Simulation summary

At the DFT-HSE06 level, DyFeSi in P4/nmm shows a theoretical band gap of 0.0 eV.
According to TPSS, Pb substituting for Sn in cubic LaAg4Sn in F-43m, No. 216 (25% Pb) has a density of states within about 0.4 eV of the Fermi level of 0.474 states/eV per atom.
At the DFT-HSE06 level, monoclinic MgAlGaSe2Te2 in C2, No. 5 shows a volume of 29 Å³/atom.
At the DFT-PBEsol level, CsRbHOCl in Cm shows a hole mass (harmonic mean over directions) of 2.202 m_e, a shear modulus (Hill average) of 6.64 GPa, a Young's modulus (Hill average) of 17.43 GPa, a Poisson's ratio (Hill average) of 0.313 and a longitudinal speed of sound in a polycrystal of 2.643 km/s.
According to DFT-HSE06, a two-dimensional structure of monoclinic ordered GeSe0.5Te0.5 in P21/m, No. 11 (2 layers) (remark: doubtful: the cells may differ in a second way, such as a distortion that only some of them made, so their differences needn't come from the stated change) has a theoretical smallest direct gap of 0.739 eV.
At the DFT-HSE06 level, MgCdZn2Te4 in P3m1 shows a theoretical widest gap near the Fermi level of 2.017 eV and a theoretical gap between filled and empty levels of 2.017 eV.
At the DFT-HSE06 level, the (111) face of cubic Cs2PoI6 in Fm-3m, No. 225 (6.8 Å film) shows a theoretical band gap of 2.8 eV.
According to r2SCAN+rVV10+SOC, Fe substituting for Pt in 1T-platinum disulfide (1 in 9) (remark: doubtful: the moment doesn't fit the electron count, so bands are partly filled on this k-mesh) has a net spin moment of the cell of 1.465 μB, a largest spin moment on one atom of 1.464 μB and a largest orbital moment on one atom, in size of 0.062 μB.
At the DFT-PBEsol level, the (101) surface of V5Cr4Ni in P4/mmm (11.3 Å film) shows a density of states within about 0.2 eV of the Fermi level of 1.105 states/eV per atom.
According to DFT-HSE06, S substituting for Te (site 2 of 5) in triclinic WMo3Se3Te5 in P1, No. 1 (1 in 10) (remark: doubtful: it includes the strain energy of another functional's geometry) has a substitution energy of -0.9 eV.
According to r2SCAN+SOC, hexagonal Y2Pd6Sb3 in P-62m, No. 189 has a volume of 21 Å³/atom.
At the DFT-r2SCAN level, a neutral Zr-on-Hf antisite in Hf2ZrC2N in P-3m1 (24-atom cell) shows a mean outward shift of the defect site's first shell of neighbours of 0.017 Å and a largest shift of a host atom of 0.021 Å.
At the r2SCAN+D3(BJ) level, Ba4Ta2O9 in P63/m shows a formation energy of -3.3 eV/atom.
At the DFT-r2SCAN level, the (110) face of cubic RuPdGa2 in Fm-3m, No. 225 (4.3 Å film) shows a surface energy of 1.4 J/m2.
According to r2SCAN+SOC, a neutral Sc antisite on the Rh site in cubic ScNbRuRh in F-43m, No. 216 (32-atom cell, from the pure elements) has a formation energy of 1.8 eV.
According to rVV10, a two-dimensional structure of rhombohedral InGaSTe in R3m, No. 160 (1 layer) has a hole mass (harmonic mean over directions) of 0.196 m_e.
At the DFT-HSE06 level, tetragonal BaAu2Ga2 in P4/nmm, No. 129 shows a density of states within about 0.4 eV of the Fermi level of 0.472 states/eV per atom.
According to DFT-HSE06, a (10-10) slab of platinum (about 10 Å thick, with Ir for the outermost Pt) has a theoretical band gap of 0.0 eV.
At the DFT-r2SCAN level, Ga substituting for Co in cubic Mn2CoGe in F-43m, No. 216 (1 in 8) (remark: doubtful: the cells may be in different spin or electronic states, so their differences needn't come from the stated change) shows a substitution energy of -1.3 eV.
At the DFT-PBEsol level, a neutral missing Ti atom in orthorhombic Ba3Ti2PbO9 in Amm2, No. 38 (30-atom cell) shows a net spin moment of the cell of 4 μB and a largest spin moment on one atom of 0.739 μB.
According to DFT-HSE06, orthorhombic Sr2Ir3AgGe4 in C222, No. 21 has a density of states within about 0.4 eV of the Fermi level of 0.491 states/eV per atom.
According to r2SCAN+D3(BJ), orthorhombic ordered Ta3Te0.5S1.5 in Amm2, No. 38 has a formation energy of -0.7 eV/atom.
At the DFT-PBEsol level, Mg substituting for In in tetragonal LiCd2InTe4 in I-42m, No. 121 (1 in 4) shows a substitution energy of -0.1 eV.
According to HISS, trigonal ZrNbTe4 in P-3m1, No. 164 has a density of states within about 0.4 eV of the Fermi level of 0.368 states/eV per atom.
At the DFT-PBEsol level, the (001) face of cubic neptunium nitride in Fm-3m, No. 225 (19.2 Å film) (remark: doubtful: differences from other cells or methods may come from unequal k-meshes, smearings or other settings) shows a largest spin moment on one atom of 2.705 μB.
According to DFT-PBEsol, a neutral missing Co atom (next to 9 Co and 3 Fe) in rhombohedral FeCo3 in R-3m, No. 166 (36-atom cell, Fe-rich) has a formation energy of 2.1 eV.
At the HSEsol+SOC level, the (100) surface of BaIrPdIn2 in P4/nmm (4.7 Å film) shows a theoretical band gap of 0.0 eV.
At the PET-OMat-S (machine-learned potential) level, orthorhombic Mn2Fe2Co in Fmmm, No. 69 (remark: without LO-TO splitting) shows a highest zone-center phonon frequency of 297 cm-1.
At the DFT-r2SCAN level, the (110) surface of Zr2TiNbN4 in P4mm (11.1 Å film) shows a mean distance to the nearest neighbour of 2.147 Å, a distance between the film's outermost nuclei of 9.207 Å and a shortest distance between two atoms of 2.034 Å.
At the HSE03+SOC level, a neutral Al vacancy (next to 8 Al, 3 Ti and 1 W) in TiNbWAl9 in Cm (36-atom cell) shows a density of states within about 0.4 eV of the Fermi level of 0.251 states/eV per atom.
At the DFT-HSE06 level, Si substituting for Al (site 2 of 5) in tetragonal MgLa2Al7 in P-4m2, No. 115 (1 in 28) shows a density of states within about 0.4 eV of the Fermi level of 0.398 states/eV per atom.
According to rVV10, TiCr2Te6 in C2/m has a volume of 27 Å³/atom.